Computed values

We ran r²SCAN on La2W2C3 (C2/m, No. 12) and found that its mean bond length between the W site and its 4 nearest neighbours is 2.073 angstrom.